crystal, space group, case, functional, result
C40 TiSi₂ (213̄0) surface, "P6₂22, hexagonal", -, DFT (r2SCAN), surface energy 1.92 J/m²
HfTa6TeO20, P-4m2, -, "a calculation of effective masses (r2SCAN on HSE06's structure, without spin-orbit coupling)", "electrons' distance to the next band at their edge 1.88 eV; holes' least distance to the next band, among the states near their edge 0.04 eV; hole mass in the lightest direction 0.94 mₑ; distance from the holes' edge to the other spin's 0.00 eV; holes' distance to the next band at their edge 0.09 eV"
Cs₂GaSb₂, "Pnma, orthorhombic", -, r2SCAN+rVV10, density 4.60 g/cm³; energy above competing phases -63 meV/atom; cohesive energy 2.62 eV/atom
VWReS₆, "P6₃/m, hexagonal", -, r2SCAN+rVV10, formation energy -0.92 eV per atom
ZrNbO3N, P-1, -, "r2SCAN with the gap of HSE06, with independent particles", film's extinction coefficient k at 532 nm 0.00; film's refractive index n at 532 nm 2.66
LuAu₃Ga₂O₆, "P6₃/mcm, hexagonal", -, DFT (r2SCAN), volume 13.1 Å³ per atom
Na₃(CN₂)(N₃), "Pm3̄m, cubic", -, SCAN, formation energy -0.38 eV per atom
Fe₃Co₂Ga₃, "Cmmm, orthorhombic", -, DFT (r2SCAN), density 8.53 g/cm³; energy above competing phases 111 meV/atom; cohesive energy 4.06 eV/atom; states at Fermi level 0.62 per eV per atom
Li₂CaSn₂Te₄, "R3̄m, rhombohedral", -, hybrid DFT (HSE06), theoretical least direct gap 1.57 eV; theoretical band gap with spin-orbit coupling 1.38 eV
Y₂W₃O₁₂, "P1̄, triclinic", -, DFT (r2SCAN), volume 13.5 Å³ per atom
TlCuSe₄, "Pna2₁, orthorhombic", -, r2SCAN+rVV10, formation energy -0.17 eV per atom
TiRuIrAl, "F4̄3m, cubic", -, DFT (r2SCAN), bulk modulus 246 GPa
LaPa₇O₁₉, "R3m, rhombohedral", -, DFT (r2SCAN), volume 13.8 Å³ per atom
PN₃H₆F₂, "R32, rhombohedral", -, r2SCAN+rVV10, formation energy -0.94 eV per atom
Na₂CuAsS₄, "I4̄, tetragonal", -, DFT (r2SCAN), magnetic moment 0.00 μB per atom
Mg₃B₅C, "P6̄m2, hexagonal", spin-orbit: if heavy, DFT (r2SCAN), "logarithmic mean energy of the phonons that couple in r2SCAN, with any correction for spin-orbit coupling 65.7 meV; coherence length without defects in r2SCAN, with any correction for spin-orbit coupling 166 nm; product of λ and the phonons' mean square energy in r2SCAN, with any correction for spin-orbit coupling 2726 meV²"
OF₂, "Aea2, orthorhombic", -, hybrid DFT (HSE06), theoretical least direct gap 5.64 eV
PbSb, "P6₃/mmc, hexagonal", -, DFT-LDA, volume 30.1 Å³ per atom
Ba₄Ru₃O₁₅, "Cmc2₁, orthorhombic", -, hybrid DFT (HSE06), theoretical band gap 1.70 eV
ordered Sc₀.₅Ga₀.₅N, "P3m1, trigonal", -, r2SCAN+rVV10, magnetic moment 0.00 μB per atom
K₄Pr₂Se₃S₄, "P2, monoclinic", -, "r2SCAN+rVV10 with independent particles and HSE06's gap, at long wavelengths", long-wave birefringence by independent particles 0.496; long-wave refractive index by independent particles 2.28
β-MnO2, P42/mnm, "gap: HSE06, wavelength: 589, thickness: 500", r2SCAN+U with independent particles and HSE06's gap, spread of the onset of absorption between polarisations 0.49 eV; absorption coefficient at 589 nm 0.23 per μm; limiting solar efficiency of a film 500 nm thick 13.8 %; electronic permittivity by independent particles 7.93
Sc₂SeS₂ (011) surface, "Immm, orthorhombic", -, DFT (r2SCAN), ionization energy 6.22 eV
ScAlCO, "P3̄m1, trigonal", -, r2SCAN+rVV10, density 3.53 g/cm³; energy above competing phases 182 meV/atom; cohesive energy 6.41 eV/atom